First-principles data

Q: What does GGA-PBEsol give for ordered Mg$_{0.4}$Hg$_{0.2}$Zn$_{0.4}$Se [I$\bar{4}$m2]?
A: The ΔH$_f$ is -0.78 eV/atom.

Task: estimate the GGA-PBEsol result for HfNi$_6$Sb [P4/mmm].
Answer: ΔH$_f$ -0.37 eV/atom

Task: estimate the MACE-MPA-0 (machine-learned potential) result for IrRh$_2$Fe$_3$Cu$_2$ [Fmmm].
Answer: ΔH$_f$ 0.05 eV/atom

Q: What does r²SCAN give for Mg3ZnSTeSe2 [Amm2]?
A: The ΔH$_f$ is -1.17 eV/atom.